Task: estimate the DFT (r2SCAN) result for a neutral Fe vacancy in Fe3Ir in R-3m (32-atom cell).
Answer: average outward relaxation of the first-neighbor shell around the defect -0.062 angstrom and maximum displacement of a host atom from its unrelaxed position 0.070 angstrom

Task: estimate the PET-OMat-S (machine-learned potential) result for Zr substituting for Y (13-fold site) in MgY2 in P4/mmm (1 in 16).
Answer: substitution energy 0.46 eV

Task: estimate the PET-OMat-S (machine-learned potential) result for potassium replacing barium in NiFeBaP2 in Imm2 (1 in 6) (remark: doubtful: the cell isn't fully relaxed).
Answer: substitution energy 1.24 eV

Q: What does hybrid DFT (HSE06) give for a neutral Mn vacancy in Mn6CN2 in P-31m (27-atom cell)?
A: The N(E) within ~0.4 eV of EF is 0.342 states/eV per atom, the spin polarization around the Fermi energy is -24.04 %, the total spin magnetic moment of the cell is 53.46 Bohr magnetons and the maximum atom-resolved spin moment is 3.368 Bohr magnetons.